Calculated properties

## Cs2HgMnCl6 [Fm-3m]
r²SCAN+U results
mean atomic volume: 28.5 A^3/atom

## monoclinic Mg(BF4)Br [C2/c]
DFT-HSE06 results
calculated band gap: 6.31 eV

## triclinic Ga2Cr3O8 [P1]
r²SCAN+U results
calculated band gap: 0.46 eV

## Rb4CuO4 [C2/m]
DFT-r2SCAN results
net spin moment: 0.11 Bohr magnetons per atom

## orthorhombic VOsSi [Pnma]
DFT-r2SCAN results
net spin moment: 0.00 Bohr magnetons per atom

## Y4CO2Se2 [R-3m]
HSE06 with spin-orbit coupling results
offset of the lowest direct bandgap above the fundamental bandgap (HSE06 hybrid functional with spin–orbit interaction): 0.40 eV
HSE06 band gap reduction due to spin-orbit coupling: 0.07 eV

## GdBiHfO2 [Cmcm]
DFT-r2SCAN results
mean atomic volume: 18.0 A^3/atom

## triclinic Cs2AuP7 [P1]
r²SCAN+rVV10 results
mean atomic volume: 32.4 A^3/atom

## rhombohedral YSiTe3 [R-3]
r²SCAN with spin-orbit coupling results
r2SCAN valence-band split-off energy: 0.782 eV
spin splitting at the top of the valence band with the r2SCAN meta-GGA: 0.000 meV
αR (VBM, r2SCAN): 0.00 eV Å
conduction-band-edge spin splitting calculated with r²SCAN: 0.000 meV
r2SCAN Rashba coefficient αR at the CBM: 0.00 eV Å

## hexagonal manganese(III) fluoride (MnF3) [P6/m]
DFT-HSE06 results
decrease in HSE06 Eg on switching to the FM configuration: 1.16 eV
HSE06 band gap in the ferromagnetic state: 2.17 eV

## full-Heusler Co2VSi
DFT-PBEsol results
phonon-limited resistivity along the most conductive direction at room temperature: 64.56 μΩ-cm
mean spin polarization of the phonon-limited electrical conductivity: 69 %
abs(mean current spin polarization), e–ph scattering only: 69 %
largest phonon-limited transport spin polarisation along any direction: 69 %

## tetragonal RhPd5Pt2 [I4/mmm]
DFT-PBE results
net spin moment: 0.00 Bohr magnetons per atom

## BaZnSn2Se6 [P1]
DFT-HSE06 results
calculated direct gap Eg^dir: 2.12 eV

## monoclinic LuAuSe2 [C2/m]
r²SCAN+rVV10 results
calculated density: 7.86 g/cm^3
cohesive energy (E_coh): 4.66 eV atom⁻¹

## orthorhombic KMoF4 [Fdd2]
DFT-r2SCAN results
net spin moment: 0.00 Bohr magnetons per atom

## RuSiS [P21/c]
DFT-r2SCAN results
mean atomic volume: 15.1 A^3/atom

## hexagonal CsMgBi [P63/mmc]
r²SCAN+rVV10 results
mean atomic volume: 42.4 A^3/atom

## rhombohedral Ta3NbOs4Ga2 [R-3m]
DFT-r2SCAN results
mean atomic volume: 15.5 A^3/atom

## triclinic CaSi2O2(OH)6 [P1]
r²SCAN+rVV10 results
mean atomic volume: 9.2 A^3/atom

## NH3Cl2 [R3m]
r²SCAN+D4 results
calculated density: 1.99 g/cm^3
energy relative to the most stable decomposition products: 161 meV/atom

## orthorhombic Ta3BN [Pnma]
PBEsol, quasi-harmonic to first order results
PBEsol coefficient of linear thermal expansion (CLTE) at room temperature, averaged over the three axes: 5.1 ×10⁻⁶ K⁻¹
PBEsol mean coefficient of linear thermal expansion (CLTE) between 300 and 1000 K: 6.0 ×10⁻⁶ K⁻¹
Grüneisen γ (PBEsol, 300 K): 1.68

## Hf2Ti3Ni2Os3 [Immm]
DFT-r2SCAN results
mean atomic volume: 15.2 A^3/atom

## monoclinic FeCo2ZnC [C2/m]
DFT-r2SCAN results
remark: the magnetic order is undecided
maximum magnetic moment on an individual atom: 2.20 Bohr magnetons
magnetisation μ0M: 0.00 T
absolute value of the spin polarization at EF: 0.0 %
energy of the lowest non-ferromagnetic order relative to the ferromagnetic state: -2 meV per magnetic atom

## CsK2Ag3Sb2 [R-3m]
DFT-r2SCAN results
calculated density: 4.92 g/cm^3
energy relative to the most stable decomposition products: -18 meV/atom
cohesive energy (E_coh): 2.46 eV atom⁻¹